the gas-phase dissociation RhCl(CO)⁺ → Rh(CO) + Cl⁺ was studied in ωB97M-V//ωB97X-D3(BJ) (remark: not checked against measurements), where its D(0 K) equals 7.16 eV.

Within ωB97M-V//ωB97X-D3(BJ), gas-phase fragmentation of the SiHF2Cl⁻ anion to H⁻ and neutral SiF2Cl (remark: not checked against measurements; the ion is at best metastable) is found to have a D(0 K) of 3.20 eV.

the SiF3⁻ + NH2 dissociation channel of gas-phase SiF3(NH2)⁻ was studied in ωB97M-V//ωB97X-D3(BJ) (remark: not checked against measurements; the ion is at best metastable; a dipole-bound anion wouldn't show in this basis), where its D(0 K) equals 1.76 eV.

Within ωB97M-V//ωB97X-D3(BJ), the dissociation of gas-phase InF2(NH2)⁺ into InF(NH2)⁺ and F (remark: not checked against measurements) is found to have a D(0 K) of 2.57 eV.

the gas-phase fragmentation reaction [AlH(SiH3)]⁺ → [SiH3]⁺ + AlH was studied in ωB97M-V//ωB97X-D3(BJ) (remark: not checked against measurements), where its D(0 K) equals 2.89 eV.

Within ωB97M-V//ωB97X-D3(BJ), the dissociation of gas-phase MoSCl⁺ into MoS⁺ and Cl (remark: not checked against measurements) is found to have a D(0 K) of 3.53 eV.

Within ωB97M-V//ωB97X-D3(BJ), the gas-phase dissociation SiMe2(SH)⁻ → SiMe2 + SH⁻ (remark: not checked against measurements) is found to have a D(0 K) of 1.95 eV.

the gas-phase dissociation GeMe3F⁺ → GeMe2F⁺ + CH3 was studied in ωB97M-V//ωB97X-D3(BJ) (remark: not checked against measurements), where its D(0 K) equals 0.84 eV.

the dissociation of gas-phase WCl2Br⁺ into WClBr⁺ and Cl was studied in ωB97M-V//ωB97X-D3(BJ) (remark: not checked against measurements; a ground state's spin is unsure), where its D(0 K) equals 4.21 eV.

Within ωB97M-V//ωB97X-D3(BJ), removal of one neutral chlorine atom from gaseous AlClBr⁻ to leave AlBr⁻ (remark: not checked against measurements) is found to have a D(0 K) of 5.24 eV.

Within ωB97M-V//ωB97X-D3(BJ), the gas-phase dissociation Fe(CO)4(NCMe)⁻ (in loosely held pieces) → Fe(CO)4⁻ + MeCN (NCMe: acetonitrile) (remark: not checked against measurements; the double hybrid and the other functionals disagree) is found to have a D(0 K) of 0.43 eV.

Within ωB97M-V//ωB97X-D3(BJ), cleavage of free HfFCl⁺ into HfCl and F with the charge retained on the F fragment (remark: not checked against measurements) is found to have a D(0 K) of 16.59 eV.

Within ωB97M-V//ωB97X-D3(BJ), the gas-phase dissociation SnF2⁻ → SnF + F⁻ (remark: not checked against measurements) is found to have a D(0 K) of 2.94 eV.

Within ωB97M-V//ωB97X-D3(BJ), removal of one neutral bromine atom from gaseous SiBr3⁻ to leave SiBr2⁻ (remark: not checked against measurements) is found to have a D(0 K) of 3.85 eV.

the gas-phase dissociation EtOH⁺ → CH3CHOH⁺ + H (parent molecule: ethanol) was studied in ωB97M-V//ωB97X-D3(BJ) (remark: not checked against measurements), where its D(0 K) equals 0.42 eV.

Within ωB97M-V//ωB97X-D3(BJ), the gas-phase dissociation BH2Me⁺ → BHMe + H⁺ (remark: not checked against measurements) is found to have a D(0 K) of 7.11 eV.

Within ωB97M-V//ωB97X-D3(BJ), gas-phase fragmentation of the WOBr2⁻ anion to Br⁻ and neutral WOBr (remark: not checked against measurements) is found to have a D(0 K) of 2.82 eV.

Within ωB97M-V//ωB97X-D3(BJ), the gas-phase dissociation InMe3(OH2)⁺ → InMe2(OH2) + CH3⁺ (remark: not checked against measurements) is found to have a D(0 K) of 5.02 eV.

the gas-phase dissociation GaEtCl2⁻ → GaCl2⁻ + C2H5 was studied in ωB97M-V//ωB97X-D3(BJ) (remark: not checked against measurements), where its D(0 K) equals 1.06 eV.

Within ωB97M-V//ωB97X-D3(BJ), removal of one neutral oxygen atom from gaseous ReO3Cl⁻ to leave ReO2Cl⁻ (remark: not checked against measurements; unsure, as CCSD(T) disagrees) is found to have a D(0 K) of 5.22 eV.

formation of the OAc⁻ fragment ion from gas-phase RhH(OAc)2⁻ by neutral loss of RhH(OAc) was studied in ωB97M-V//ωB97X-D3(BJ) (remark: not checked against measurements), where its D(0 K) equals 2.53 eV.

Within ωB97M-V//ωB97X-D3(BJ), the gas-phase dissociation MoO2(Me-amd)⁺ → MoO(Me-amd) + O⁺ (Me-amd: N,N'-dimethylacetamidinato) (remark: not checked against measurements) is found to have a D(0 K) of 13.14 eV.

Within ωB97M-V//ωB97X-D3(BJ), the gas-phase dissociation ClNO⁺ (in loosely held pieces) → NO + Cl⁺ (remark: not checked against measurements) is found to have a D(0 K) of 4.00 eV.

the gas-phase dissociation MoCl2(PMe3)⁺ → MoCl2 + PMe3⁺ was studied in ωB97M-V//ωB97X-D3(BJ) (remark: not checked against measurements), where its D(0 K) equals 2.67 eV.

Within ωB97M-V//ωB97X-D3(BJ), the gas-phase dissociation SO2I2⁺ (in loosely held pieces) → SOI2 + O⁺ (remark: not checked against measurements) is found to have a D(0 K) of 9.84 eV.

the gas-phase dissociation GaMe3(SMe2)⁺ → GaMe3 + Me2S⁺ was studied in ωB97M-V//ωB97X-D3(BJ) (remark: not checked against measurements), where its D(0 K) equals 1.34 eV.

Within ωB97M-V//ωB97X-D3(BJ), the gas-phase dissociation ZnMe2(OMe2)⁺ → ZnMe2⁺ + Me2O (remark: not checked against measurements) is found to have a D(0 K) of 1.32 eV.

the gas-phase dissociation Ti(NEtMe)4⁻ → Ti(NEtMe)3⁻ + NEtMe was studied in ωB97M-V//ωB97X-D3(BJ) (remark: not checked against measurements), where its D(0 K) equals 3.66 eV.

Within ωB97M-V//ωB97X-D3(BJ), the gas-phase dissociation ZrCp2Cl⁺ → ZrCpCl + Cp⁺ (remark: not checked against measurements) is found to have a D(0 K) of 6.77 eV.

Within ωB97M-V//ωB97X-D3(BJ), the gas-phase dissociation Mo(CO)4(PH3)⁺ → Mo(CO)3(PH3)⁺ + CO (remark: not checked against measurements; far from the other functionals) is found to have a D(0 K) of 1.40 eV.

Within ωB97M-V//ωB97X-D3(BJ), the gas-phase dissociation CHCl=CHCl⁻ (much stretched) → CHCl⁻ + CHCl (parent molecule: (Z)-1,2-dichloroethylene) (remark: not checked against measurements; a ground state's spin is unsure) is found to have a D(0 K) of 5.36 eV.

Within ωB97M-V//ωB97X-D3(BJ), removal of one neutral chlorine atom from gaseous SnCl(OH)⁻ to leave Sn(OH)⁻ (remark: not checked against measurements) is found to have a D(0 K) of 4.42 eV.